Computed values

[r²SCAN+rVV10] cesium lead cadmium telluride (Cs2PbCd2Te4) in C2/m: theoretical direct band gap = 1.75 eV, theoretical energy gap including spin-orbit interaction = 1.28 eV
[HSE06] Li-Ti-Ni-Al compound LiTiNiAl in F-43m: theoretical direct band gap = 1.53 eV, theoretical energy gap including spin-orbit interaction = 1.09 eV
[HSE06] Li2CaSnF8 in I-4: theoretical direct band gap = 7.42 eV, theoretical energy gap including spin-orbit interaction = 7.24 eV, theoretical direct gap E_g,dir with spin-orbit coupling included = 7.41 eV
[HSE06] C15H13Cl2N5Zn in C2/c: theoretical direct band gap = 3.56 eV, theoretical energy gap including spin-orbit interaction = 3.53 eV
[HSE06] barium cerium uranium sulfide (Ba2CeUS6) in P2_1/c: theoretical direct band gap = 2.27 eV
[HSE06] K2Sc2ZrSe6 in C2/m: theoretical direct band gap = 2.57 eV, theoretical energy gap including spin-orbit interaction = 1.69 eV, theoretical direct gap E_g,dir with spin-orbit coupling included = 2.38 eV
[HSE06] CsNpO4 in P4/mmm: theoretical direct band gap = 2.57 eV, theoretical energy gap including spin-orbit interaction = 1.67 eV, theoretical direct gap E_g,dir with spin-orbit coupling included = 2.17 eV
[HSE06] cesium potassium silver oxide (CsK2AgO) in P4/mmm: theoretical direct band gap = 1.10 eV, theoretical energy gap including spin-orbit interaction = 0.89 eV, theoretical direct gap E_g,dir with spin-orbit coupling included = 1.09 eV
[r²SCAN+rVV10] KICl2 in P2_1/c: theoretical direct band gap = 2.66 eV, theoretical energy gap including spin-orbit interaction = 2.48 eV
[HSE06] yttrium silver zinc fluoride (YAgZnF6) in P-31c: theoretical direct band gap = 4.60 eV, theoretical energy gap including spin-orbit interaction = 4.51 eV
[HSE06] K4As2O5 in Cm: theoretical direct band gap = 4.77 eV, theoretical energy gap including spin-orbit interaction = 4.66 eV
[HSE06] C16H13BrFN3O2S in P-1: theoretical direct band gap = 2.99 eV, theoretical energy gap including spin-orbit interaction = 2.94 eV
[HSE06] Sr2ZrGeS5 in Cmc21: theoretical direct band gap = 1.12 eV, theoretical energy gap including spin-orbit interaction = 0.79 eV
[HSE06] Na2Tl3AgCl6 in C2/m: theoretical direct band gap = 3.50 eV, theoretical energy gap including spin-orbit interaction = 3.33 eV, theoretical direct gap E_g,dir with spin-orbit coupling included = 3.33 eV
[HSE06] VSb2F8 in C2/c: theoretical direct band gap = 2.82 eV, theoretical energy gap including spin-orbit interaction = 2.74 eV
[r2SCAN] Li2CePrO2Te2 in P4mm (remark: 4f levels left out): theoretical direct band gap = 0.90 eV
[HSE06] Li2CrP2O7 in P2_1: theoretical direct band gap = 4.40 eV
[r²SCAN+rVV10] cesium yttrium magnesium selenide (CsYMgSe3) in P2_1/m: theoretical direct band gap = 2.70 eV
[HSE06] cesium dysprosium scandium telluride (Cs3Dy2ScTe6) in C2/m (remark: 4f levels left out): theoretical direct band gap = 2.44 eV, theoretical energy gap including spin-orbit interaction = 1.47 eV, theoretical direct gap E_g,dir with spin-orbit coupling included = 2.15 eV
[HSE06] CuScSnSe2S in Cmcm: theoretical direct band gap = 2.10 eV, theoretical energy gap including spin-orbit interaction = 1.58 eV, theoretical direct gap E_g,dir with spin-orbit coupling included = 2.08 eV
[HSE06] rubidium silver plutonium chloride (RbAgPuCl6) in P-31c: theoretical direct band gap = 1.85 eV
[HSE06] manganese zirconium fluoride (MnZrF6) in R-3: theoretical direct band gap = 5.94 eV
[HSE06] thallium lead manganese chloride (Tl3PbMn2Cl9) in P-3m1: theoretical direct band gap = 4.39 eV, theoretical energy gap including spin-orbit interaction = 3.93 eV
[HSE06] CsHTe in Amm2: theoretical direct band gap = 1.63 eV, theoretical energy gap including spin-orbit interaction = 1.12 eV, theoretical direct gap E_g,dir with spin-orbit coupling included = 1.43 eV
[HSE06] Ag3CmF7 in Cm: theoretical direct band gap = 0.25 eV
[HSE06] Cs2ReClF5 in I4mm: theoretical direct band gap = 3.92 eV
[HSE06] BaLaCuTe3 in Cmcm: theoretical direct band gap = 1.65 eV, theoretical energy gap including spin-orbit interaction = 1.11 eV, theoretical direct gap E_g,dir with spin-orbit coupling included = 1.48 eV
[HSE06] Zr2MoO4(PO4)2 in Pbcn: theoretical direct band gap = 4.72 eV, theoretical energy gap including spin-orbit interaction = 4.72 eV
[r²SCAN+rVV10] Pb3As2Se6 in P-3: theoretical direct band gap = 1.28 eV, theoretical energy gap including spin-orbit interaction = 0.60 eV
[HSE06] C28H26CuN4O6 in P-1: theoretical direct band gap = 4.15 eV
[HSE06] AgBi6O4(AsO4)4 in P-1: theoretical direct band gap = 2.05 eV, theoretical energy gap including spin-orbit interaction = 1.88 eV
[HSE06] Ti(NO3)4 in P21/c: theoretical direct band gap = 4.72 eV, theoretical energy gap including spin-orbit interaction = 4.69 eV